Compound  Case  Method  Remark  Harm. freq. [1/cm]
Si(110) slab with H atoms on the remaining surface sites  band of the wag of SiH2 bonded to Ge and Si (one mode per cell) at the reacting site after the step Si2H6(g) → Si2H5* + H* (at two bonded surface atoms (bare Ge and bare Ge)), lateral cell size 1.3 nm²  DFT-PBEsol  the product may have lower forms  673